We ran r2SCAN meta-GGA on a dilute In impurity in A15 Mo₃Ge [Pm3̄n, cubic] (remark: it replaces Ge) and found that its heat of solution at saturation is 0.69 eV and its change of volume is 6.0 Å³ per solute atom.
When interstitial oxygen in OII-hafnium oxide is calculated with DD-RSH-CAM, the transition level above valence band (+2/0) is 1.25 eV, the transition level below conduction band (+2/0) is 4.41 eV, the transition level above valence band (0/-2) is 3.88 eV and the transition level below conduction band (0/-2) is 1.79 eV.
When the (1 1 0) surface of VO₂ (vanadium dioxide) [Pca2₁, orthorhombic] (O termination above V, from the bulk band edges) is calculated with HSE06 hybrid DFT, the ionization energy is 6.7 eV.
We ran r2SCAN with HSE06 band edges on Sn on Zn's site in chalcopyrite ZnSnP2 [I-42d] and found that its unpaired electrons (charge +2) is 0.00, its unpaired electrons (charge +1) is 1 and its unpaired electrons (charge 0) is 0.00.
We ran r2SCAN meta-GGA on the (0 0 1) surface of chalcopyrite cadmium silicon arsenide (half a plane of As termination above CdSi, from the bulk band edges) and found that its ionization energy is 5.3 eV.
When P on Si's site in Ag2BeSiS4 [I-4] is calculated with r2SCAN with HSE06 band edges (remark: further charges may be stable), the zero phonon line (hole capture at charge -1) is 2.09 eV, the relaxation energy (hole capture at charge -1) is 0.66 eV, the mean phonon energy (hole capture at charge -1) is 34 meV, the classical barrier to nonradiative capture (hole capture at charge -1) is 0.77 eV, the emission peak if radiative (hole capture at charge -1) is 1.43 eV and the emission width at 300 K (hole capture at charge -1) is 0.46 eV.
We ran r2SCAN meta-GGA on the (100) surface of Ni2MnGa [Fm-3m] (ending in half a plane of MnGa over 2 Ni) and found that its surface energy is 2.2 J/m2.
When interstitial I in PbIBr [Pnma] is calculated with r2SCAN+rVV10 with HSE06 band edges (remark: further charges may be stable), the zero phonon line (electron capture at charge 0) is 1.66 eV, the relaxation energy (electron capture at charge 0) is 0.82 eV, the mean phonon energy (electron capture at charge 0) is 13 meV, the lower bound on the Huang Rhys factor (electron capture at charge 0) is 60.9, the classical barrier to nonradiative capture (electron capture at charge 0) is 0.21 eV and the emission peak if radiative (electron capture at charge 0) is 0.83 eV.